First-principles data

When Nb3VO10 in Pm is calculated with r²SCAN+D3(BJ), the formation enthalpy is -2.7 eV per atom.

When ordered PbSe0.25S0.5Te0.25 in Pmmm is calculated with DD-r²SCANH, the calculated Eg is 0.6 eV.